First-principles data

At the r2SCAN+rVV10 level, the (110) surface of MgSb2O6 (space group P42/mnm) shows a surface energy σ of 1.6 J/m^2.

At the r2SCAN meta-GGA level, the (210) surface of SmDyAl2O6 (space group Pmn21) shows a surface energy σ of 1.8 J/m^2.

At the r2SCAN meta-GGA level, the (20-25) surface of Hf2W3Ru (space group R-3m) shows a surface energy σ of 3.1 J/m^2.

At the r2SCAN+rVV10 level, the rhombohedral gallium monotelluride(11-20) surface (space group #160) shows a surface energy σ of 0.7 J/m^2.